Compound	Space group	System	Theory	Remark	Magnetic moment per atom [μB per atom]
GaMn2W	P4/mmm, tetragonal	-	PBEsol	-	0.1
LaCo2	P6/mmm	-	HSE06	doubtful: the cells may be in different spin or electronic states, so their differences needn't come from the stated change	0.8
(101) Co2Fe6N surface	I4/mmm, tetragonal	film 8.2 angstroms in thickness	HSE06	-	2.5
Ba2LaO6Ru	Fm-3m, cubic	-	HISS	not the ground state	0.3